DFT results

crystal	symmetry	theory	result
cerium cobalt germanide Ce3CoGe3	Imm2, orthorhombic	r²SCAN	energy of formation -0.7 eV/atom
Ti-Os-Al compound Ti4Os5Al	P4/mmm, tetragonal	the RPA on formation and cohesion (on r2SCAN's orbitals)	cohesive energy by the RPA 7.14 eV per atom